Simulation summary

With r2SCAN with HSE06 band edges, we obtain for a zinc self-interstitial in monoclinic MgZn$_2$Se$_3$ in No. 9 (in the growth that favours it most) (remark: further charges may be stable) a formation energy with Fermi level at valence band top (charge +2) of -1.35 eV, a formation energy with Fermi level at valence band top (charge +1) of 0.89 eV and a formation energy with Fermi level at valence band top (charge 0) of 2.79 eV.
With r²SCAN, we obtain for the (0001) surface of CdGeO3 ilmenite in R-3 (ending in Cd over 3 O, from the bulk band edges) an electron affinity of 3.47 eV.
With r2SCAN with HSE06 band edges, we obtain for lanthanum at the zirconium position in orthorhombic HfZrO$_4$ in No. 65 (remark: further charges may be stable) a zero phonon line (electron capture at charge 0) of 4.70 eV, a relaxation energy (electron capture at charge 0) of 1.30 eV, a mean phonon energy (electron capture at charge 0) of 51 meV, a lower bound on the Huang Rhys factor (electron capture at charge 0) of 25.7, a classical barrier to nonradiative capture (electron capture at charge 0) of 2.22 eV and an emission peak if radiative (electron capture at charge 0) of 3.40 eV.
With r²SCAN, we obtain for the (11$\bar{2}$0) rhombohedral In$_3$GaO$_6$ surface in No. 148 (terminated by In over O) a surface energy of 1.72 J/m2.
Calculations on interstitial F in VOF3 in P21/c with r2SCAN+rVV10 with HSE06 band edges yield a unpaired electrons (charge +1) of 0.00, a unpaired electrons (charge 0) of 1 and a unpaired electrons (charge -1) of 0.00.
Calculations on the (0 0 1) orthorhombic Zr$_4$N surface in No. 64 (terminated by half a layer of N over Zr) with r²SCAN yield a surface energy of 2.05 J/m2.
With r2SCAN+rVV10 with HSE06 band edges, we obtain for chlorine at the sulfur position in hexagonal GaS in No. 187 (site 2i at 2/3 1/3 0.15, in the growth that favours it most) a formation energy with Fermi level in mid gap of 1.13 eV.
With r²SCAN, we obtain for the (001) surface of RhSnS in P21/c (ending in Sn over RhS) an outer atoms move out from slab middle (Sn) of -0.33 Å.
With HSE06, we obtain for interstitial P in KZn4P3 in R-3m (remark: further charges may be stable) a transition level above valence band (0/-1) of 0.01 eV and a transition level below conduction band (0/-1) of 1.19 eV.
With r2SCAN+rVV10, we obtain for TaTe2 in C2/m a layer spacing in the crystal of 6.78 Å and a shortest contact between layers of 3.65 Å.
Calculations on an oxygen monovacancy in monoclinic RbTmP$_4$O$_{12}$ in No. 14 (site 4e at 0.16 0.71 0.1) with DD-RSH-CAM (remark: 4f levels left out) yield a transition level above valence band (-1/-2) of 8.73 eV and a transition level below conduction band (-1/-2) of 1.57 eV.
With r²SCAN, we obtain for the (111) surface of PaN in Fm-3m (ending in half a plane of N over Pa) a tensile surface stress averaged over directions of 1.0 N/m.
With r2SCAN+rVV10, we obtain for the (1 0 0) monoclinic NbSe$_3$ surface in No. 11 (terminated by Se over Se) a work function of 4.45 eV.
Calculations on the (0 1 0) monoclinic Gd$_2$W$_4$O$_{15}$ surface in No. 14 (terminated by half a layer of O over O, O, W, O, half a layer of O and W, from the bulk band edges) with r²SCAN yield an ionization potential of 9.22 eV.
With r2SCAN with HSE06 band edges, we obtain for F on O's site in orthorhombic Ba2SiO4 in Pnma (site 4c at 0.19 0.25 0.43, in the growth that favours it most) a formation energy with Fermi level at valence band top (charge +1) of -2.81 eV, a formation energy with Fermi level at valence band top (charge 0) of 2.26 eV and a formation energy with Fermi level at valence band top (charge -1) of 6.91 eV.
Calculations on the (11-20) surface of AgAsSe2 in R-3m (ending in AgAsSe2 over AgAsSe2) with r²SCAN yield a tensile surface stress averaged over directions of 0.0 N/m.